First-principles data

formula, symmetry, case, method, density of states within about 0.4 eV of the Fermi energy [states/eV per atom], spin polarization ratio near the Fermi energy [%], net μ_spin per cell [μB], largest atomic spin magnetic moment [μB]
SrCuTiH6, F-43m, "neutral Cu vacancy, 36-atom supercell", DFT-LDA, 0.617, 56.36, 3.255, 0.551
AgZn2MnS4, I-42m, "substitutional Ga impurity at the Zn site, substituted fraction x = 1/8", vdW-DF-C09, 0.277, 97.99, 17, 3.954